## divanadium pentoxide (V2O5) in C2/m
r2SCAN+rVV10 results
calculated band gap: 1.91 eV
measured: V2O5 (Pmmn): band gap = 2.2 eV

## CsCaICl2 in I4/mcm
r²SCAN results
electronic permittivity by r2SCAN: 2.92

## DySI in Pmmn
r2SCAN+D4 results
remark: without LO-TO splitting
highest zone-center phonon frequency: 313 cm-1

## Y2ON in I41/amd
isotropic Eliashberg theory in PBEsol results
superconducting temperature by isotropic Eliashberg theory: 0.5 K

## RuCuBe2 in Fm-3m
anisotropic Eliashberg theory in PBEsol results
superconducting temperature by anisotropic Eliashberg theory: 0.0 K

## Li2AlBS4 in I-4
HSE06 results
calculated least direct gap: 4.07 eV

## NaSn2P2 in P-3m1
r2SCAN+rVV10 results
formation energy: -0.22 eV/atom

## SnSbSF3 in P1
r²SCAN results
net magnetic moment: 0.00 μB/atom